With r2SCAN, we obtain for Y4AsPS2 in No. 10 an elastic stiffness constant C44 of 76.8 GPa, an elastic stiffness constant C55 of 75.7 GPa, an elastic stiffness constant C66 of 61.3 GPa, an elastic stiffness constant C15 of -24.1 GPa, an elastic stiffness constant C25 of 21.7 GPa and an elastic stiffness constant C35 of -0.3 GPa.